Calculations on the dissociation of gaseous Mo(CO)(PH3) into Mo(PH3) and CO with B2GP-PLYP-D3(BJ)//ωB97X-D3(BJ) (remark: not checked against measurements; a ground state's spin is unsure; a species has a lower, rearranged form; the neutral has a lower form) yield a bond dissociation energy (BDE) at 0 K of 1.70 eV. Calculations on the reaction Si-C + NH3 → Si-NH2 + H-C of one molecule with one Si-C bond in amorphous Si-O-C network in which 9% of the atoms are C and none are H (model stoichiometry Si42C10O64) (single site chosen for low TS energy, bond length: 1.94 Å, attacked Si coordination: 3 O + 1 C, leaving C coordination: 4 Si, angles to the bond at that C: 106°, 110°, 114°) with transition-state theory on r2SCAN+rVV10 (remark: not checked against measurements; the glass is a bond-switching model; may be several orders of magnitude too high; no tunnelling or back reaction) yield a log10(k/s⁻¹) at 25 °C, with the molecule already next to the bond of -2.6 and a log₁₀ of the pseudo-first-order rate constant per bond in s⁻¹, in equilibrium with gas at 1 bar and 25 °C of -2.6. Calculations on gaseous Sb(CF3)2 (name: bis(trifluoromethyl)antimony) with ωB97M-V//ωB97X-D3(BJ) yield a Sb 5p character of the added electron's orbital in the geometry-optimised anion of 92 % and an RMS radius of the excess-electron orbital in the relaxed anion of 1.8 Å. Calculations on the reaction O-InMe2* + NH2 → O-InMe(CH2)* + NH3 (hydrogen abstraction by a radical; following O-H* + InMe3 → O-InMe2* + CH4; the grafted In is bonded to one O and one OH of the surface) on α-cristobalite SiO2(101) with 4.9 single silanols per nm² (1.63 nm² cell) with rev-vdW-DF2//r2SCAN+rVV10 (remark: not checked against measurements; no other adsorption site was searched) yield an initial-state adsorption energy ΔE_ads (negative if energetically favourable) of -0.21 eV. With LC-ωPBE-D3(BJ)/SMD//B3LYP-D4, we obtain for the reaction in water of the NH2O⁻ anion with the silicon nitride model compound Si(NHSiH3)3-NH2 to break the Si–N bond (3 additional explicit water molecules, 1 M etchant, associative mechanism) (remark: this method missed its lab check; the change with temperature is unreliable; a lower path may exist; ωB97M-V's Si-N barriers are far below those from measured etch rates) a per-bond log10 TST rate (rate in s⁻¹) for 1 M etchant at T = 80 °C of 0.7. Calculations on the first transition state (TS1) in the aqueous reaction of F⁻ with Si(GeH3)3-GeH3 (SiGe model cluster, Si-Ge scission) (3 further explicit waters, etchant at 1 mol/L, associative path; at this point: Si-F forms) with ωB97M-V/SMD//B3LYP-D4 yield a Wiberg bond index of the Si–Ge bond to the leaving group of 0.96, an intrinsic atomic orbital (IAO) charge on the Si center of 0.23 e, a leaving-germanium IAO charge of 0.24 e and a forming-bond Si–F Wiberg index of 0.17. Calculations on oxygen vacancy near the SiO2/Si(001) interface (0.6 Å from interface 2 in a-SiO2, coordinated by 2 Si) with HISS (remark: one site in one model; one charge is only metastable; the same calculation in HSE06 missed its lab check) yield an ε(+2/+1) − E_VBM, Si of -0.07 eV, an ε(+2/0) − E_VBM, Si of -0.72 eV and an ε(+1/0) − E_VBM, Si of -1.37 eV. Calculations on a surface Y atom (bonded to 3 O and 4 F; 1.2 Å below the surface's top heavy atom; one of 5 alike) of fluorinated bixbyite Y2O3(111), with 9.3 F per nm² with r2SCAN ΔSCF on r2SCAN+rVV10 geometries (remark: its lab check passed, but had no case like this; one of several forms of this termination; its calibration, in a metal, may not carry over; less sure for a transition metal in a compound) yield an Y 3d5/2 binding energy (referenced to the vacuum level, calibrated to one measured line) of 162.24 eV. Calculations on a cobalt-on-gallium substitution in gallium nitride (GaN) (charge -1, spin 3/2, about C3v symmetry, nucleus: Ga with 4 N at 1.92 to 1.96 Å, 3.16 Å from the atom with the most spin, mean of 3 alike) with HSE06 (remark: the isotropic part lacks core polarization) yield a ⁶⁹Ga isotropic hyperfine coupling of 1.89 MHz and a ⁶⁹Ga anisotropic hyperfine parameter b (A∥ = a + 2b) of 0.48 MHz. Calculations on an S atom (in OS; bonded to O, and to Si of the surface) of reacted SOCl2 (split into OS (on Si) and 2 × Cl (on Si)) on adsorbate-free Si(100) with buckled Si-Si dimers in a p(2×2) arrangement (θ = 0.85 nm⁻²) with r2SCAN on r2SCAN+rVV10 geometries (remark: other products may be lower) yield an atoms-in-molecules (AIM) charge on S in the ground state of -0.09 e. With LC-ωPBE-D3(BJ)/SMD//B3LYP-D4, we obtain for the Si(SiH3)3–F + NH3 reaction in water (Si–F cleavage, cluster model of Si following a halogen etch) (3 additional explicit water molecules, 1 M etchant, associative mechanism) (remark: this method missed its lab check) a ΔG of the reactant complex vs. separated reactants (25 °C) of 26.8 kJ/mol, a relative Gibbs energy of TS1 (Si-N formation, 25 °C, separated reactants taken as zero) of 49.5 kJ/mol, a free energy of the adduct intermediate relative to the isolated reactants at 25 °C of 22.5 kJ/mol, a ΔG‡(TS2) with respect to the separated reactants for Si–F bond scission at 25 °C of 73.2 kJ/mol and a Gibbs free energy of the product complex relative to the separated reactants at 25 °C of 48.8 kJ/mol. Calculations on the nickel interstitial in m-HfO2 (charge +2, atom: O with 1 Ni at 1.85 Å and 3 Hf at 2.14 to 2.20 Å, 1.9 Å from the defect) with HSE06 ΔSCF on r2SCAN geometries (remark: such values missed their lab check) yield a ΔE_B(O 1s) relative to the same site in the perfect lattice of 1.23 eV and an O 1s core-level binding energy shift relative to the average over O sites in the perfect crystal of 0.97 eV. With r2SCAN, we obtain for an In atom (bonded to 6 O; 3.95 Å from the defect) at interstitial H (charge +1; as a hydroxyl; nearest metals Zn at 2.5 Å, Zn at 2.6 Å, Ga at 2.7 Å, In at 2.7 Å and In at 2.9 Å) in amorphous In-Ga-Zn oxide (In:Ga:Zn = 2:2:1) (remark: not checked against measurements; a learned potential made the glass; without the cell's charged background, about 0.2 eV higher per unit of positive charge; with the core hole its sign may differ) an initial-state indium 1s core-electron binding energy minus its mean value in the film without defects of 0.19 eV and a defect-induced initial-state shift in the In 1s binding energy of the same atom of 0.01 eV. With PBEsol, we obtain for pseudomorphic Ag/Pd(100) (remark: the same calculation in r2SCAN+rVV10 missed its lab check on wetting) a formation energy per atom of monolayer 1 relative to the unstrained bulk metal (negative = wetting) of -0.42 eV, an energy change per atom on transferring metal from its unstrained bulk to monolayer 2 of 0.01 eV, an energy change per atom on transferring metal from its unstrained bulk to monolayer 3 of 0.02 eV, a change in surface free energy from the first ML at 0 K, with the metal chemical potential set to the bulk metal of -0.91 J m⁻², a monolayer binding energy per adatom, relative to atoms in vacuum, for the first ML (> 0 if bound) of 3.51 eV and an energy per atom for the first ML to go subsurface, under the outermost substrate layer of 0.36 eV. With r2SCAN+rVV10, we obtain for (10-10)-oriented β-Si3N4 whose initially bare surface has lost 2 N and gained 3 O at each of 0.8 sites per nm² (cell area 1.32 nm²) (remark: a rebuilt layer, which a real surface needn't reach) a number of broken back bonds per cell of 3. Calculations on the band of the wag of SiH2 bonded to two Si (mixed with the twist of SiH2 bonded to two Si; one mode per cell) at the reacting site after the step Si2H6(g) → Si2H5* + H* (at the two atoms of one dimer (bare Si and bare Si)) on clean Si0.25Ge0.75(001)-2×1 (simulation cell of 2.5 nm²) with r2SCAN+rVV10 (remark: the product may have lower forms) yield a harmonic normal-mode frequency of 671 cm⁻¹. With HISS, we obtain for a doubly H-occupied O vacancy in amorphous In2O3 (remark: a learned potential made the glass; not checked against measurements; in r2SCAN it would probably ionise first at some sites) a site-to-site spread (one standard deviation) of the lowest elementary-hop barrier from two metal-coordinated H to one metal-coordinated H plus a hydroxyl in the 0 charge state of 0.20 eV and a std. dev. of the lowest single-hop energy barrier over sites, H migration among metal sites, charge state 0 of 0.48 eV. With r2SCAN with half a core hole, we obtain for an O atom (neighbours In at 2.03 Å (which has 5 O), In at 2.05 Å (6 O), In at 2.08 Å (6 O)) in a-InGaZnO (In:Ga:Zn = 3:1:2) (non-defective cell, melt-quench realization 3, spectrum broadened by 1 eV, photon energies calibrated using the experimental ZnO peak) (remark: such values missed their lab check; a learned potential made the glass) an O K-edge absorption onset at a cross section of 0.25 Mb of 531.69 eV, an intensity-weighted mean energy of the O K-edge absorption (528–548 eV) of 538.63 eV, an O K-edge XANES peak energy (peak 1 of 3) of 533.8 eV, an energy of the 2nd of 3 maxima in the oxygen K-edge X-ray absorption spectrum of 539.1 eV and a photon energy at the 3rd of 3 O K-edge absorption maxima of 544.4 eV. Calculations on the reaction B (adatom) + Ge (top layer) → B (top layer) + Ge (adatom) (incorporation of an adatom) on clean Ge(001)-2×1 (2.56 nm² cell) with rev-vdW-DF2//r2SCAN+rVV10 (remark: not checked against measurements; includes a rearrangement of the surface) yield an incorporation energy, with negative values meaning that incorporation is favored of -0.97 eV. With B2GP-PLYP-D3(BJ)//ωB97X-D3(BJ), we obtain for gaseous CoMe(CO)3 (name: tricarbonyl(methyl)cobalt) (remark: not checked against measurements; the double hybrid and the other functionals disagree; a ground state's spin is unsure; spin-contaminated) an EA_vert of 0.15 eV and an adiabatic electron affinity (AEA) of 0.38 eV. Calculations on the reaction F* + H* → HF (ligand's removal by adsorbed hydrogen; following HF → F* + H*) on clean Ru(0001) (surface supercell of 1.01 nm²) with transition-state theory on rev-vdW-DF2//r2SCAN+rVV10 (remark: not checked against measurements) yield a common logarithm of the reaction rate constant over the barrier (s⁻¹) at T = 100 °C of -1.1, a common logarithm of the reaction rate constant over the barrier (s⁻¹) at T = 200 °C of 2.0, a common logarithm of the reaction rate constant over the barrier (s⁻¹) at T = 300 °C of 4.0 and a common logarithm of the reaction rate constant over the barrier (s⁻¹) at T = 400 °C of 5.5. Calculations on the [001]-oriented step edge on the (110) face of Ta [Im-3m, No. 229] (no reconstruction, monolayer-high, from the (210) vicinal surface with 7.0 Å wide terraces) with r2SCAN+rVV10 on rescaled PBEsol geometries (remark: such dipoles came out smaller than the few measured ones) yield a step dipole moment per repeat unit (positive when it reduces the work function) of 0.480 D. Calculations on a tantalum-on-germanium substitution in zinc-blende Ge0.5Si0.5 (ordered configuration, -1 charge state, 2 unpaired spins, carrier scattering excluded, defect density 1e20 cm⁻³) with HSE06 (partly with r2SCAN force constants) + T-matrix and Boltzmann transport (remark: the same calculation in r2SCAN missed its lab check on dopants that give free carriers; leaves out scattering by the defect's spin or reorientation; from a small supercell, whose images affect the defect strongly; the real, disordered material conducts heat much less well) yield a mean phonon-defect scattering rate τ⁻¹ at a frequency of 0.5 THz of 0.056 ns⁻¹, a mean phonon-defect scattering rate τ⁻¹ at a frequency of 1 THz of 1.1 ns⁻¹, a mean phonon-defect scattering rate τ⁻¹ at a frequency of 1.5 THz of 10 ns⁻¹, a mean phonon-defect scattering rate τ⁻¹ at a frequency of 2 THz of 210 ns⁻¹, a mean phonon-defect scattering rate τ⁻¹ at a frequency of 3 THz of 140 ns⁻¹ and a mean phonon-defect scattering rate τ⁻¹ at a frequency of 4 THz of 81 ns⁻¹. With PBEsol on r2SCAN+rVV10 geometries, we obtain for a substrate-free ZrO2 film 6 cation layers thick, cut parallel to the (101) plane of the tetragonal P42/nmc crystal (orientation given for a 3.6 × 3.6 × 5.2 Å bulk cell, uncapped, lanthanum doping in the outermost cation plane, 2 La in place of Zr with 1 oxygen vacancy per 45 Å² cell) (remark: not checked against measurements) a La dopant formation energy with hexagonal La2O3 as source and monoclinic ZrO2 as sink of -0.981 eV per La and a Δ(E_vac,near − E_vac,far) on doping (faces near to and far from the dopants) of -0.44 eV. With r2SCAN+rVV10 with HSE06 band edges, we obtain for the molybdenum interstitial in α-OSn (each chemical potential set to the energy per atom of the pure element) (remark: an unsure finite-size correction; a lower state may be missing; not checked against measurements) a formation energy with the Fermi level at midgap of 3.83 eV and a most stable charge state with the Fermi level at midgap of 1 e. Calculations on the aqueous speciation reaction [Si(OH)4] + C4H6O5 = [Si(C4H4O5)(OH)2(H2O)] + H2O (ligand, in any protonation state: L-malate) with ωB97M-V/SMD//B3LYP-D4 with 12 explicit outer waters (remark: not checked against measurements, and ωB97M-V/SMD's mean absolute error on binding constants is 1.8 log units) yield a base-10 logarithm of the equilibrium constant at 25 °C of -2.2 and a standard Gibbs free energy of reaction at 25 °C of 12.6 kJ/mol. Calculations on a C atom (bonded to 3 H and Al; one of 2 alike) of gaseous hydridodimethylaluminium (AlHMe2) (free gas-phase molecule) with r2SCAN on r2SCAN+rVV10 geometries yield an atoms-in-molecules (AIM) charge on C in the ground state of -0.73 e and a Bader atomic charge q(C) in the core-hole final state, hole charge counted of -1.35 e. With ωB97M-V/SMD//B3LYP-D4, we obtain for the aqueous cleavage of the Hf-O bond of Hf(OH)3-OY(OH)2(H2O) (a cluster model of doped or mixed HfO2) by F⁻ (explicit solvation by 3 further H2O, 1 mol dm⁻³ etchant, mechanism in which the metal first coordinates the new ligand) (remark: this method missed its lab check; includes the metal's uptake of water; the metal may hold too few waters; forms with a further bridge, which can be much lower, were left out) a ΔG of the reactant complex vs. separated reactants (25 °C) of -60.0 kJ/mol, a relative Gibbs energy of TS1 (Hf-F formation, 25 °C, separated reactants taken as zero) of -33.7 kJ/mol, a Gibbs free energy of the intermediate (bond intact, new non-water ligand on the metal) relative to the separated reactants at 25 °C of -107.4 kJ/mol, a ΔG‡(TS2) with respect to the separated reactants for Hf–O bond scission at 25 °C of -48.9 kJ/mol and a Gibbs free energy of the product complex relative to the separated reactants at 25 °C of -59.1 kJ/mol. With harmonic transition-state theory on r2SCAN+rVV10//rev-vdW-DF2, we obtain for the elementary step BH2N(C(CH3)(NCH3))(CH3)* → BH2* + Me-amd* on the (111) surface of nickel (Me-amd: N,N'-dimethylacetamidinate) (remark: the same calculation in rev-vdW-DF2 missed its lab check on barriers) a log10 k_fwd (s⁻¹) at 200 °C of 4.0, a log10 k_fwd (s⁻¹) at 300 °C of 5.7, a log10 k_fwd (s⁻¹) at 400 °C of 6.9, a log10 of the reverse rate constant in s⁻¹ at 300 °C, per site at unit coverages of 9.4 and a log10 of the reaction probability per gas-surface collision at 300 °C of 0.0. Calculations on the aqueous cleavage of the Ge-Ge bond of Ge(GeH3)(OH)2-GeH3 (a cluster model of germanium) by F⁻ with NH4⁺ (1 M pre-complexed etchant, +3 explicit H2O, associative route) with PBE0-D3(BJ)/SMD//B3LYP-D4 (remark: this method missed its lab check) yield a Gibbs free energy of the product complex relative to the separated reactants at 25 °C of 40.5 kJ/mol. Calculations on B at the Σ11 [1-10] symmetric tilt grain boundary with (113) boundary plane in fcc Rh (interstitial dopant, areal concentration 8.35×10¹⁸ m⁻²) with r2SCAN + Landauer transport (remark: this method missed its lab check on pure metals' clean boundaries; may not be converged) yield a ΔRA relative to the clean boundary of 0.158 fΩ m², an area-normalized resistance of 0.352 fΩ m², a mean probability of electron backscattering at the interface of 45.4 % and a Landauer conductance per unit area of 1.287 ×10¹⁵ S/m². Calculations on an In atom (bonded to 6 O; 2.85 Å from the defect) at interstitial H (charge -1; as a hydroxyl; nearest metals Zn at 2.5 Å, In at 2.7 Å, Ga at 2.8 Å, In at 2.8 Å and In at 3.0 Å) in amorphous In-Ga-Zn oxide (In:Ga:Zn = 1:3:2) with HSE06 on r2SCAN geometries (remark: such values missed their lab check, which had only other elements; a learned potential made the glass; metals trap two of the electrons, and in HSE06 such forms are almost never as stable as charge +1; includes a lasting rearrangement of the glass) yield an indium-115 quadrupolar coupling C_Q of 121 MHz.